At the PBEsol level, Al2O3: α-Al2O3 with 1 C, 1 N and 1 H added, and 1 Al removed, in charge state −1, structure df060c shows a total energy change from the initial state of -8.43 eV.